{"formula": "Bi2Pb2Te5", "sg": "No. 164", "case": "r2SCAN structure", "xc": "r2SCAN + Boltzmann transport with a constant mean free path", "remark": "not checked against measurements; without dispersion, so weakly bound layers or chains may lie too far apart; its Fermi surface is small, so slight doping could change this greatly; it has a gap, or nearly one, in some functional, so may be no metal", "orbital contribution to the transverse MR ratio (3-axis avg., B·λ = 100 T·nm) [%]": 19, "orbital contribution to the transverse MR ratio (3-axis avg., B·λ = 1000 T·nm) [%]": 410, "longitudinal Lorentz-force magnetoresistance Δρ/ρ_0 (three-axis mean, B × mean free path = 100 T nm) [%]": 13, "longitudinal Lorentz-force magnetoresistance Δρ/ρ_0 (three-axis mean, B × mean free path = 1000 T nm) [%]": 120}
{"formula": "LaPt5", "sg": "No. 191", "case": "r2SCAN structure", "xc": "PBEsol + Boltzmann transport with a constant mean free path", "remark": "not checked against measurements", "orbital contribution to the transverse MR ratio (3-axis avg., B·λ = 100 T·nm) [%]": 3.4, "orbital contribution to the transverse MR ratio (3-axis avg., B·λ = 1000 T·nm) [%]": 66, "longitudinal Lorentz-force magnetoresistance Δρ/ρ_0 (three-axis mean, B × mean free path = 100 T nm) [%]": 1.8, "longitudinal Lorentz-force magnetoresistance Δρ/ρ_0 (three-axis mean, B × mean free path = 1000 T nm) [%]": 24}
{"formula": "IrPSr", "sg": "No. 198", "case": "r2SCAN structure", "xc": "r2SCAN + spin-orbit coupling + Boltzmann transport with a constant mean free path", "remark": "not checked against measurements", "orbital contribution to the transverse MR ratio (3-axis avg., B·λ = 100 T·nm) [%]": 1.1, "orbital contribution to the transverse MR ratio (3-axis avg., B·λ = 1000 T·nm) [%]": 44, "longitudinal Lorentz-force magnetoresistance Δρ/ρ_0 (three-axis mean, B × mean free path = 100 T nm) [%]": 0.33, "longitudinal Lorentz-force magnetoresistance Δρ/ρ_0 (three-axis mean, B × mean free path = 1000 T nm) [%]": 6.9}
{"formula": "CaZn11", "sg": "No. 141", "case": "r2SCAN structure", "xc": "PBEsol + Boltzmann transport with a constant mean free path", "remark": "not checked against measurements", "orbital contribution to the transverse MR ratio (3-axis avg., B·λ = 100 T·nm) [%]": 3.5, "orbital contribution to the transverse MR ratio (3-axis avg., B·λ = 1000 T·nm) [%]": 60, "longitudinal Lorentz-force magnetoresistance Δρ/ρ_0 (three-axis mean, B × mean free path = 100 T nm) [%]": 1.7, "longitudinal Lorentz-force magnetoresistance Δρ/ρ_0 (three-axis mean, B × mean free path = 1000 T nm) [%]": 19}
{"formula": "vulcanite CuTe", "sg": "No. 59", "case": "r2SCAN structure, axes a < b < c", "xc": "HSE06 + Boltzmann transport with a constant mean free path", "remark": "not checked against measurements; without dispersion, so weakly bound layers or chains may lie too far apart; the lattice has imaginary phonons at 295 K in one or more functionals", "orbital contribution to the transverse MR ratio (3-axis avg., B·λ = 100 T·nm) [%]": 1.0, "orbital contribution to the transverse MR ratio (3-axis avg., B·λ = 1000 T·nm) [%]": 33, "longitudinal Lorentz-force magnetoresistance Δρ/ρ_0 (three-axis mean, B × mean free path = 100 T nm) [%]": 1.2, "longitudinal Lorentz-force magnetoresistance Δρ/ρ_0 (three-axis mean, B × mean free path = 1000 T nm) [%]": 20}
{"formula": "rocksalt AsSn", "case": "r2SCAN structure", "xc": "PBEsol + Boltzmann transport with a constant mean free path", "remark": "not checked against measurements", "orbital contribution to the transverse MR ratio (3-axis avg., B·λ = 100 T·nm) [%]": 0.28, "orbital contribution to the transverse MR ratio (3-axis avg., B·λ = 1000 T·nm) [%]": 10, "longitudinal Lorentz-force magnetoresistance Δρ/ρ_0 (three-axis mean, B × mean free path = 100 T nm) [%]": 0.072, "longitudinal Lorentz-force magnetoresistance Δρ/ρ_0 (three-axis mean, B × mean free path = 1000 T nm) [%]": 4.0}
{"formula": "Bi2Pt3Se2", "sg": "No. 199", "case": "r2SCAN structure", "xc": "HSE06 + Boltzmann transport with a constant mean free path", "remark": "not checked against measurements", "orbital contribution to the transverse MR ratio (3-axis avg., B·λ = 100 T·nm) [%]": 1.2, "orbital contribution to the transverse MR ratio (3-axis avg., B·λ = 1000 T·nm) [%]": 56, "longitudinal Lorentz-force magnetoresistance Δρ/ρ_0 (three-axis mean, B × mean free path = 100 T nm) [%]": 0.68, "longitudinal Lorentz-force magnetoresistance Δρ/ρ_0 (three-axis mean, B × mean free path = 1000 T nm) [%]": 21}
{"formula": "Sn2YZn", "sg": "No. 129", "case": "r2SCAN structure", "xc": "LAK + Boltzmann transport with a constant mean free path", "remark": "not checked against measurements", "orbital contribution to the transverse MR ratio (3-axis avg., B·λ = 100 T·nm) [%]": 2.8, "orbital contribution to the transverse MR ratio (3-axis avg., B·λ = 1000 T·nm) [%]": 71, "longitudinal Lorentz-force magnetoresistance Δρ/ρ_0 (three-axis mean, B × mean free path = 100 T nm) [%]": 1.8, "longitudinal Lorentz-force magnetoresistance Δρ/ρ_0 (three-axis mean, B × mean free path = 1000 T nm) [%]": 37}
{"formula": "LuRu2Si2", "sg": "I4/mmm", "case": "r2SCAN structure", "xc": "r2SCAN + Boltzmann transport with a constant mean free path", "remark": "not checked against measurements", "orbital contribution to the transverse MR ratio (3-axis avg., B·λ = 100 T·nm) [%]": 0.38, "orbital contribution to the transverse MR ratio (3-axis avg., B·λ = 1000 T·nm) [%]": 16, "longitudinal Lorentz-force magnetoresistance Δρ/ρ_0 (three-axis mean, B × mean free path = 100 T nm) [%]": 0.16, "longitudinal Lorentz-force magnetoresistance Δρ/ρ_0 (three-axis mean, B × mean free path = 1000 T nm) [%]": 7.5}
{"formula": "CaCdGe", "sg": "No. 189", "case": "r2SCAN structure", "xc": "r2SCAN + Boltzmann transport with a constant mean free path", "remark": "not checked against measurements; its Fermi surface is small, so slight doping could change this greatly", "orbital contribution to the transverse MR ratio (3-axis avg., B·λ = 100 T·nm) [%]": 4.1, "orbital contribution to the transverse MR ratio (3-axis avg., B·λ = 1000 T·nm) [%]": 230, "longitudinal Lorentz-force magnetoresistance Δρ/ρ_0 (three-axis mean, B × mean free path = 100 T nm) [%]": 1.1, "longitudinal Lorentz-force magnetoresistance Δρ/ρ_0 (three-axis mean, B × mean free path = 1000 T nm) [%]": 16}
{"formula": "AlLa3", "sg": "No. 221", "case": "r2SCAN structure", "xc": "r2SCAN + Boltzmann transport with a constant mean free path", "remark": "not checked against measurements; the lattice has imaginary phonons at 295 K in one or more functionals", "orbital contribution to the transverse MR ratio (3-axis avg., B·λ = 100 T·nm) [%]": 1.8, "orbital contribution to the transverse MR ratio (3-axis avg., B·λ = 1000 T·nm) [%]": 41, "longitudinal Lorentz-force magnetoresistance Δρ/ρ_0 (three-axis mean, B × mean free path = 100 T nm) [%]": 1.5, "longitudinal Lorentz-force magnetoresistance Δρ/ρ_0 (three-axis mean, B × mean free path = 1000 T nm) [%]": 31}
{"formula": "AuCu3-type Ga3Sc", "case": "r2SCAN structure", "xc": "PBEsol + Boltzmann transport with a constant mean free path", "remark": "not checked against measurements", "orbital contribution to the transverse MR ratio (3-axis avg., B·λ = 100 T·nm) [%]": 1.3, "orbital contribution to the transverse MR ratio (3-axis avg., B·λ = 1000 T·nm) [%]": 32, "longitudinal Lorentz-force magnetoresistance Δρ/ρ_0 (three-axis mean, B × mean free path = 100 T nm) [%]": 1.0, "longitudinal Lorentz-force magnetoresistance Δρ/ρ_0 (three-axis mean, B × mean free path = 1000 T nm) [%]": 20}
{"formula": "alpha-Hf", "case": "r2SCAN structure", "xc": "r2SCAN + Boltzmann transport with a constant mean free path", "remark": "not checked against measurements", "orbital contribution to the transverse MR ratio (3-axis avg., B·λ = 100 T·nm) [%]": 0.36, "orbital contribution to the transverse MR ratio (3-axis avg., B·λ = 1000 T·nm) [%]": 20, "longitudinal Lorentz-force magnetoresistance Δρ/ρ_0 (three-axis mean, B × mean free path = 100 T nm) [%]": 0.090, "longitudinal Lorentz-force magnetoresistance Δρ/ρ_0 (three-axis mean, B × mean free path = 1000 T nm) [%]": 2.0}
{"formula": "LaO3Pd", "sg": "No. 62", "case": "r2SCAN structure, axes c < a < b", "xc": "r2SCAN + Boltzmann transport with a constant mean free path", "remark": "not checked against measurements", "orbital contribution to the transverse MR ratio (3-axis avg., B·λ = 100 T·nm) [%]": 1.5, "orbital contribution to the transverse MR ratio (3-axis avg., B·λ = 1000 T·nm) [%]": 37, "longitudinal Lorentz-force magnetoresistance Δρ/ρ_0 (three-axis mean, B × mean free path = 100 T nm) [%]": 1.1, "longitudinal Lorentz-force magnetoresistance Δρ/ρ_0 (three-axis mean, B × mean free path = 1000 T nm) [%]": 18}
{"formula": "C4RuSc3", "sg": "No. 71", "case": "r2SCAN structure, axes a < b < c", "xc": "HSE06 + Boltzmann transport with a constant mean free path", "remark": "not checked against measurements; the lattice has imaginary phonons at 295 K in one or more functionals", "orbital contribution to the transverse MR ratio (3-axis avg., B·λ = 100 T·nm) [%]": 1.8, "orbital contribution to the transverse MR ratio (3-axis avg., B·λ = 1000 T·nm) [%]": 41, "longitudinal Lorentz-force magnetoresistance Δρ/ρ_0 (three-axis mean, B × mean free path = 100 T nm) [%]": 0.72, "longitudinal Lorentz-force magnetoresistance Δρ/ρ_0 (three-axis mean, B × mean free path = 1000 T nm) [%]": 9.3}
{"formula": "SV3", "sg": "No. 121", "case": "r2SCAN structure", "xc": "HSE06 + Boltzmann transport with a constant mean free path", "remark": "not checked against measurements", "orbital contribution to the transverse MR ratio (3-axis avg., B·λ = 100 T·nm) [%]": 1.4, "orbital contribution to the transverse MR ratio (3-axis avg., B·λ = 1000 T·nm) [%]": 46, "longitudinal Lorentz-force magnetoresistance Δρ/ρ_0 (three-axis mean, B × mean free path = 100 T nm) [%]": 1.3, "longitudinal Lorentz-force magnetoresistance Δρ/ρ_0 (three-axis mean, B × mean free path = 1000 T nm) [%]": 44}
{"formula": "CrB-type GeSr", "sg": "No. 63", "case": "r2SCAN structure, axes c < a < b", "xc": "r2SCAN + spin-orbit coupling + Boltzmann transport with a constant mean free path", "remark": "not checked against measurements", "orbital contribution to the transverse MR ratio (3-axis avg., B·λ = 100 T·nm) [%]": 1.4, "orbital contribution to the transverse MR ratio (3-axis avg., B·λ = 1000 T·nm) [%]": 52, "longitudinal Lorentz-force magnetoresistance Δρ/ρ_0 (three-axis mean, B × mean free path = 100 T nm) [%]": 0.29, "longitudinal Lorentz-force magnetoresistance Δρ/ρ_0 (three-axis mean, B × mean free path = 1000 T nm) [%]": 5.8}
{"formula": "AsMgPt5", "sg": "No. 123", "case": "r2SCAN structure", "xc": "r2SCAN + spin-orbit coupling + Boltzmann transport with a constant mean free path", "remark": "not checked against measurements", "orbital contribution to the transverse MR ratio (3-axis avg., B·λ = 100 T·nm) [%]": 1.1, "orbital contribution to the transverse MR ratio (3-axis avg., B·λ = 1000 T·nm) [%]": 27, "longitudinal Lorentz-force magnetoresistance Δρ/ρ_0 (three-axis mean, B × mean free path = 100 T nm) [%]": 0.29, "longitudinal Lorentz-force magnetoresistance Δρ/ρ_0 (three-axis mean, B × mean free path = 1000 T nm) [%]": 10}
{"formula": "inverse perovskite Ba3PbO", "sg": "Pm-3m", "case": "r2SCAN structure", "xc": "LAK + Boltzmann transport with a constant mean free path", "remark": "not checked against measurements; without dispersion, so weakly bound layers or chains may lie too far apart; its Fermi surface is small, so slight doping could change this greatly; it has a gap, or nearly one, in some functional, so may be no metal", "orbital contribution to the transverse MR ratio (3-axis avg., B·λ = 100 T·nm) [%]": 17, "orbital contribution to the transverse MR ratio (3-axis avg., B·λ = 1000 T·nm) [%]": 380, "longitudinal Lorentz-force magnetoresistance Δρ/ρ_0 (three-axis mean, B × mean free path = 100 T nm) [%]": 3.4, "longitudinal Lorentz-force magnetoresistance Δρ/ρ_0 (three-axis mean, B × mean free path = 1000 T nm) [%]": 17}
{"formula": "Co3Ga16Y4", "sg": "No. 123", "case": "r2SCAN structure", "xc": "r2SCAN + Boltzmann transport with a constant mean free path", "remark": "not checked against measurements", "orbital contribution to the transverse MR ratio (3-axis avg., B·λ = 100 T·nm) [%]": 2.3, "orbital contribution to the transverse MR ratio (3-axis avg., B·λ = 1000 T·nm) [%]": 76, "longitudinal Lorentz-force magnetoresistance Δρ/ρ_0 (three-axis mean, B × mean free path = 100 T nm) [%]": 1.6, "longitudinal Lorentz-force magnetoresistance Δρ/ρ_0 (three-axis mean, B × mean free path = 1000 T nm) [%]": 29}
{"formula": "Hg2Sr", "sg": "No. 191", "case": "r2SCAN structure", "xc": "HSE06 + Boltzmann transport with a constant mean free path", "remark": "not checked against measurements; the lattice has imaginary phonons at 295 K in one or more functionals", "orbital contribution to the transverse MR ratio (3-axis avg., B·λ = 100 T·nm) [%]": 1.7, "orbital contribution to the transverse MR ratio (3-axis avg., B·λ = 1000 T·nm) [%]": 35, "longitudinal Lorentz-force magnetoresistance Δρ/ρ_0 (three-axis mean, B × mean free path = 100 T nm) [%]": 0.55, "longitudinal Lorentz-force magnetoresistance Δρ/ρ_0 (three-axis mean, B × mean free path = 1000 T nm) [%]": 10}
{"formula": "Tl5Y3", "sg": "No. 63", "case": "r2SCAN structure, axes b < a < c", "xc": "r2SCAN + spin-orbit coupling + Boltzmann transport with a constant mean free path", "remark": "not checked against measurements", "orbital contribution to the transverse MR ratio (3-axis avg., B·λ = 100 T·nm) [%]": 3.7, "orbital contribution to the transverse MR ratio (3-axis avg., B·λ = 1000 T·nm) [%]": 87, "longitudinal Lorentz-force magnetoresistance Δρ/ρ_0 (three-axis mean, B × mean free path = 100 T nm) [%]": 1.2, "longitudinal Lorentz-force magnetoresistance Δρ/ρ_0 (three-axis mean, B × mean free path = 1000 T nm) [%]": 18}
{"formula": "BC3Lu3", "sg": "No. 63", "case": "r2SCAN structure, axes a < b < c", "xc": "r2SCAN + Boltzmann transport with a constant mean free path", "remark": "not checked against measurements", "orbital contribution to the transverse MR ratio (3-axis avg., B·λ = 100 T·nm) [%]": 1.1, "orbital contribution to the transverse MR ratio (3-axis avg., B·λ = 1000 T·nm) [%]": 39, "longitudinal Lorentz-force magnetoresistance Δρ/ρ_0 (three-axis mean, B × mean free path = 100 T nm) [%]": 0.17, "longitudinal Lorentz-force magnetoresistance Δρ/ρ_0 (three-axis mean, B × mean free path = 1000 T nm) [%]": 2.3}
{"formula": "orthorhombic Cu2GeSe3", "case": "r2SCAN structure, axes a < c < b", "xc": "LAK + Boltzmann transport with a constant mean free path", "remark": "not checked against measurements; its Fermi surface is small, so slight doping could change this greatly; it has a gap, or nearly one, in some functional, so may be no metal", "orbital contribution to the transverse MR ratio (3-axis avg., B·λ = 100 T·nm) [%]": 2.5, "orbital contribution to the transverse MR ratio (3-axis avg., B·λ = 1000 T·nm) [%]": 110, "longitudinal Lorentz-force magnetoresistance Δρ/ρ_0 (three-axis mean, B × mean free path = 100 T nm) [%]": 0.42, "longitudinal Lorentz-force magnetoresistance Δρ/ρ_0 (three-axis mean, B × mean free path = 1000 T nm) [%]": 6.8}
{"formula": "LaNb2O7Rb2", "sg": "No. 63", "case": "r2SCAN structure, axes c < b < a", "xc": "PBEsol + Boltzmann transport with a constant mean free path", "remark": "not checked against measurements", "orbital contribution to the transverse MR ratio (3-axis avg., B·λ = 100 T·nm) [%]": 0.54, "orbital contribution to the transverse MR ratio (3-axis avg., B·λ = 1000 T·nm) [%]": 31, "longitudinal Lorentz-force magnetoresistance Δρ/ρ_0 (three-axis mean, B × mean free path = 100 T nm) [%]": 0.88, "longitudinal Lorentz-force magnetoresistance Δρ/ρ_0 (three-axis mean, B × mean free path = 1000 T nm) [%]": 25}
{"formula": "GeTa3", "sg": "No. 82", "case": "r2SCAN structure", "xc": "r2SCAN + Boltzmann transport with a constant mean free path", "remark": "not checked against measurements", "orbital contribution to the transverse MR ratio (3-axis avg., B·λ = 100 T·nm) [%]": 4.7, "orbital contribution to the transverse MR ratio (3-axis avg., B·λ = 1000 T·nm) [%]": 120, "longitudinal Lorentz-force magnetoresistance Δρ/ρ_0 (three-axis mean, B × mean free path = 100 T nm) [%]": 1.5, "longitudinal Lorentz-force magnetoresistance Δρ/ρ_0 (three-axis mean, B × mean free path = 1000 T nm) [%]": 26}
{"formula": "half-Heusler MgPtSb", "sg": "F-43m", "case": "r2SCAN structure", "xc": "LAK + Boltzmann transport with a constant mean free path", "remark": "not checked against measurements", "orbital contribution to the transverse MR ratio (3-axis avg., B·λ = 100 T·nm) [%]": 0.79, "orbital contribution to the transverse MR ratio (3-axis avg., B·λ = 1000 T·nm) [%]": 20, "longitudinal Lorentz-force magnetoresistance Δρ/ρ_0 (three-axis mean, B × mean free path = 100 T nm) [%]": 1.0, "longitudinal Lorentz-force magnetoresistance Δρ/ρ_0 (three-axis mean, B × mean free path = 1000 T nm) [%]": 19}
{"formula": "CsCl-type LaTl", "sg": "Pm-3m", "case": "r2SCAN structure", "xc": "r2SCAN + spin-orbit coupling + Boltzmann transport with a constant mean free path", "remark": "not checked against measurements", "orbital contribution to the transverse MR ratio (3-axis avg., B·λ = 100 T·nm) [%]": 0.68, "orbital contribution to the transverse MR ratio (3-axis avg., B·λ = 1000 T·nm) [%]": 26, "longitudinal Lorentz-force magnetoresistance Δρ/ρ_0 (three-axis mean, B × mean free path = 100 T nm) [%]": 0.24, "longitudinal Lorentz-force magnetoresistance Δρ/ρ_0 (three-axis mean, B × mean free path = 1000 T nm) [%]": 5.4}
{"formula": "MgTlY", "sg": "No. 189", "case": "r2SCAN structure", "xc": "HSE06 + Boltzmann transport with a constant mean free path", "remark": "not checked against measurements", "orbital contribution to the transverse MR ratio (3-axis avg., B·λ = 100 T·nm) [%]": 2.0, "orbital contribution to the transverse MR ratio (3-axis avg., B·λ = 1000 T·nm) [%]": 110, "longitudinal Lorentz-force magnetoresistance Δρ/ρ_0 (three-axis mean, B × mean free path = 100 T nm) [%]": 0.55, "longitudinal Lorentz-force magnetoresistance Δρ/ρ_0 (three-axis mean, B × mean free path = 1000 T nm) [%]": 12}
{"formula": "Al3Ni5", "sg": "No. 65", "case": "r2SCAN structure, axes c < a < b", "xc": "HSE06 + Boltzmann transport with a constant mean free path", "remark": "not checked against measurements", "orbital contribution to the transverse MR ratio (3-axis avg., B·λ = 100 T·nm) [%]": 1.4, "orbital contribution to the transverse MR ratio (3-axis avg., B·λ = 1000 T·nm) [%]": 32, "longitudinal Lorentz-force magnetoresistance Δρ/ρ_0 (three-axis mean, B × mean free path = 100 T nm) [%]": 0.67, "longitudinal Lorentz-force magnetoresistance Δρ/ρ_0 (three-axis mean, B × mean free path = 1000 T nm) [%]": 18}
{"formula": "BaPb", "sg": "No. 63", "case": "r2SCAN structure, axes c < a < b", "xc": "HSE06 + Boltzmann transport with a constant mean free path", "remark": "not checked against measurements", "orbital contribution to the transverse MR ratio (3-axis avg., B·λ = 100 T·nm) [%]": 1.5, "orbital contribution to the transverse MR ratio (3-axis avg., B·λ = 1000 T·nm) [%]": 91, "longitudinal Lorentz-force magnetoresistance Δρ/ρ_0 (three-axis mean, B × mean free path = 100 T nm) [%]": 0.43, "longitudinal Lorentz-force magnetoresistance Δρ/ρ_0 (three-axis mean, B × mean free path = 1000 T nm) [%]": 8.9}
{"formula": "HgPPt5", "sg": "No. 123", "case": "r2SCAN structure", "xc": "LAK + Boltzmann transport with a constant mean free path", "remark": "not checked against measurements", "orbital contribution to the transverse MR ratio (3-axis avg., B·λ = 100 T·nm) [%]": 1.9, "orbital contribution to the transverse MR ratio (3-axis avg., B·λ = 1000 T·nm) [%]": 40, "longitudinal Lorentz-force magnetoresistance Δρ/ρ_0 (three-axis mean, B × mean free path = 100 T nm) [%]": 0.65, "longitudinal Lorentz-force magnetoresistance Δρ/ρ_0 (three-axis mean, B × mean free path = 1000 T nm) [%]": 13}